HfZr2NbO8 [P-4m2] / MACE-MPA-0 (machine-learned potential) (remark: without LO-TO splitting) / ω_max(Γ) 646 cm-1
CuIn [R3̄m], at a pressure of 10 GPa / r2SCAN / near-Fermi-level density of states (DOS, window half-width ≈ 0.2 eV) 0.326 states/eV per atom / average electron speed at the Fermi level 12.37 10⁵ m/s
IrPt₃Si₄ [I4mm] / MACE-MPA-0 (machine-learned potential) / volume per atom 14.3 A^3/atom
Ba₂PbHf₃O₉ [P4/mmm] / PBEsol (remark: doubtful) / direction-averaged hole mass mh (harmonic mean) 1.716 m_0
Tl₃AsSe₂S [Cm], (001) biaxial strain, ε = +1.5% / PBEsol / energy relative to the unstrained structure 0.953 meV atom⁻¹ / average in-plane stress (tensile positive) 0.374 GPa
CdZnIn₄O₈ [F4̄3m] / optB88-vdW / E_form -1.69 eV per atom
PbMg₂N₂ [P3̄m1] / r2SCAN (remark: without LO-TO splitting) / ω_max(Γ) 476 cm-1
ScNbO₄ [P4̄m2], at a pressure of 3 GPa / PBEsol / a 3.468 Å / c-axis lattice parameter 5.117 Å / theoretical density 5.446 g/cc / avg. NN distance rNN 2.003 Å / minimum first-shell distance around O 1.966 Å / longest O bond length in the first coordination shell 2.039 Å
ordered Sn₀.₁₂₅Ge₀.₂₅Si₀.₆₂₅ [P3m1] / LDA / volume per atom 21.5 A^3/atom
Ba₄CoFe₈O₁₇ [C2] / r2SCAN / magnetic moment 0.23 μB per atom
NbN [I4₁md] / PBE (remark: without LO-TO splitting) / ω_max(Γ) 574 cm-1
MnFe₂Ni [P4mm] / PET-OMat-S (machine-learned potential) / E_form 0.02 eV per atom